First-principles data

| Compound | Space group | System | Method | Atomic volume [Å^3/atom] |
|---|---|---|---|---|
| CoSc2O | R-3m | -1% uniaxial strain parallel to [0001] | r2SCAN+rVV10 | 13.4 |
| V2GaC | P63/mmc | - | AM05 | 11.6 |